MACE-MPA-0 (machine-learned potential) run on Pt4Au3Ag2Sn3 intermetallic (P-3m1, No. 164) finished: lowest q = 0 optical phonon frequency ν_opt (minus sign if imaginary) = 13.13 cm⁻¹
PBEsol run on niobium nickel silicide (NbNiSi) (F-43m, No. 216) finished: lowest q = 0 optical phonon frequency ν_opt (minus sign if imaginary) = 262.5 cm⁻¹
rev-vdW-DF2 run on β-SnSe, +2% biaxial strain parallel to (010), zero out-of-plane strain finished: lowest q = 0 optical phonon frequency ν_opt (minus sign if imaginary) = -62.51 cm⁻¹
PBE run on GeS2O6 (P21/c, No. 14) finished: lowest q = 0 optical phonon frequency ν_opt (minus sign if imaginary) = 96.13 cm⁻¹
r2SCAN run on Cu2S (P43212), -0.5% uniaxial strain along [110] finished: lowest q = 0 optical phonon frequency ν_opt (minus sign if imaginary) = 50.99 cm⁻¹
PET-OMat-S (machine-learned potential) run on MnCoPI (P3m1, No. 156) finished: lowest q = 0 optical phonon frequency ν_opt (minus sign if imaginary) = 94.06 cm⁻¹
PBEsol run on 1T-PtTe2, under biaxial strain of -0.5% in the (10-10) plane finished: lowest q = 0 optical phonon frequency ν_opt (minus sign if imaginary) = 107.4 cm⁻¹
PBE run on Ba2YNbO6 (Fm-3m), +0.75% uniaxial strain along [111] finished: lowest q = 0 optical phonon frequency ν_opt (minus sign if imaginary) = -87.00 cm⁻¹, orientationally averaged electronic relative permittivity εr,∞ = 4.800, n_avg (long-wavelength limit, mean over directions) = 2.191, double refraction (ne − no) = 0.002
PET-OMAD-S (machine-learned potential) run on ordered Hf0.25Zr0.75Si (Pmm2, No. 25) finished: lowest q = 0 optical phonon frequency ν_opt (minus sign if imaginary) = -116.5 cm⁻¹
PET-MAD-S 1.6 (machine-learned potential) run on cubic CaAuBi finished: lowest q = 0 optical phonon frequency ν_opt (minus sign if imaginary) = 87.56 cm⁻¹
PET-MAD-S 1.6 (machine-learned potential) run on YBi2 (Cmce) finished: lowest q = 0 optical phonon frequency ν_opt (minus sign if imaginary) = 17.97 cm⁻¹
PBEsol run on Sr4As2O (I4/mmm, No. 139), +3% uniaxial strain parallel to [110] finished: lowest q = 0 optical phonon frequency ν_opt (minus sign if imaginary) = 41.45 cm⁻¹